| Formula | Symmetry | Case | Functional | Remark | Formation energy [eV] |
|---|---|---|---|---|---|
| rhombohedral Na2ScAgCl6 | R3, no. 146 | neutral sodium vacancy (V_Na) (site 1 of 2), 30-atom supercell, elemental reference states | PBEsol | - | 4.2 |
| trigonal Zr3RhNiAuZn3 | P3, no. 143 | neutral gold-on-zirconium antisite (Au_Zr), 27-atom supercell, elemental reference states | r2SCAN+rVV10 | doubtful: it includes the strain energy of another functional's geometry | 1.7 |
| Sc3Ir3Ge2Si | P31m | neutral Ge vacancy, 27-atom cell, from the pure elements | HSE06 | doubtful: it includes the strain energy of another functional's geometry | 3.7 |
| rhombohedral AgAl6 | R-3m, no. 166 | neutral aluminum self-interstitial (Al_i), Ag-rich limit, 28-atom supercell | r2SCAN+D3(BJ) | - | 4.3 |
| SnGe3 | C2 | neutral Ge vacancy (site 3 of 5), 36-atom cell, Sn-rich | LDA | doubtful: it includes the strain energy of another functional's geometry | 2.1 |
| monoclinic VMo3Ge5Si3 | Pm, no. 6 | neutral vanadium-on-molybdenum antisite (site 1 of 3), 24-atom supercell, elemental reference states | SevenNet-l3i5 (machine-learned potential) | - | 0.1 |
| KGeCl3 | P-1 | neutral Cl vacancy (4-fold site), 30-atom cell, from the pure elements | HSE06 | - | 2.7 |
| tetragonal Au14AgAl | P4/mmm, no. 123 | neutral gold vacancy (V_Au) (site 4 of 5), 32-atom supercell, elemental reference states | PBEsol | - | 0.7 |
| monoclinic ZrAsS | C2/m, no. 12 | neutral zirconium vacancy (V_Zr), 30-atom supercell, elemental reference states | HSE06 | doubtful: it includes the strain energy of another functional's geometry | 6.8 |
| hexagonal Ti2PdN | P63/mmc, no. 194 | neutral palladium self-interstitial (Pd_i), 32-atom supercell, elemental reference states | HSE06 | doubtful: it includes the strain energy of another functional's geometry | 4.4 |
| La3Sn4Bi | I4/mcm | neutral Sn-on-Bi antisite, 32-atom cell, from the pure elements | PBEsol | - | 0.2 |
| orthorhombic FeIrB | Fdd2, no. 43 | neutral boron vacancy (V_B), 24-atom supercell, elemental reference states | r2SCAN+rVV10 | doubtful: it includes the strain energy of another functional's geometry | 1.6 |
| hexagonal V2AlN | P63/mmc, no. 194 | neutral aluminum-on-vanadium antisite (Al_V), 32-atom supercell, elemental reference states | MS-B86bl | doubtful: it includes the strain energy of another functional's geometry | 1.2 |
| tetragonal MgAu6 | P4/mmm, no. 123 | neutral gold vacancy (V_Au) (12-fold site), Mg-rich limit, 28-atom supercell | rev-vdW-DF2 | doubtful: it includes the strain energy of another functional's geometry | 0.3 |
| Ba2LaTi2O7 | I4/mmm | neutral Ba vacancy, 24-atom cell, from the pure elements | WC | doubtful: it includes the strain energy of another functional's geometry | 2.7 |
| rhombohedral ordered In0.375Ga0.375Al0.25As | R3m, no. 160 | neutral indium-on-gallium antisite (In_Ga) (site 1 of 3), 64-atom supercell, elemental reference states | r2SCAN+D3(BJ)-ATM | - | 0.1 |